First-principles data

Cs₂MgGeTe₂Se₂ [No. 113]
functional: DD-r²SCANH with spin-orbit coupling
excess of the least direct gap over the band gap by DD-r2SCANH: 0.00 eV